DFT results

At the HSE06@PBE level, wurtzite aluminum nitride shows a theoretical smallest direct gap of 5.539 eV. Experimentally, AlN (P63mc) has a band gap of 6.0 eV (hexagonal).
According to MACE-MPA-0 (machine-learned potential), NbPtS2Se2 (space group Imm2, No. 44) has a lowest optical phonon at the zone centre (negative if imaginary) of 48.68 cm⁻¹.
At the r2SCAN+rVV10 level, PbCdTe2 (space group P-6m2, No. 187) shows a density of 5.768 g/cm³, a mean distance to the nearest neighbour of 2.890 Å, a lattice constant a of 4.534 Å, a lattice constant c of 18.59 Å and a mean distance from the Te site to its first shell of neighbours of 2.914 Å.
According to DFT (LDA), Ta2Ti3Si (space group P63/mmc, No. 194) has a density of states within about 0.4 eV of the Fermi level of 1.220 states/eV per atom.